{"compound": "niobium(III) nitride", "space_group": "P-6m2, #187", "system": "silver diffusion via vacancies, N-site species + V_N pair, chemical-potential range cut off by elemental precipitation or spontaneous vacancies, stability against other compounds not imposed", "method": "optB86b-vdW on r²SCAN geometries", "remark": "the same calculation in r2SCAN missed its lab check; an upper bound; diffusion in real samples may be far faster", "Q with thermal equilibrium vacancies (Nb-rich limit) [eV]": 4.05, "Q with thermal equilibrium vacancies (N-rich limit) [eV]": 6.72}
{"compound": "TiB2", "space_group": "P6/mmm", "system": "Nb migration by the vacancy mechanism, on Ti's site, paired with a vacancy of Ti, rich limits set by the pure elements or spontaneous vacancies, ignoring other compounds", "method": "PBEsol on r²SCAN geometries", "remark": "the same calculation in r2SCAN missed its lab check; may not be converged with the cell's size; diffusion in real samples may be far faster", "Q with thermal equilibrium vacancies (Ti-rich limit) [eV]": 12.82, "Q with thermal equilibrium vacancies (B-rich limit) [eV]": 9.43}